DFT results

PET-OMAD-S (machine-learned potential) run on TaAl (No. 187) finished: mean atomic volume = 16.7 Å³/atom
r2SCAN run on CuInNO (Pmc21) finished: mean atomic volume = 13.5 Å³/atom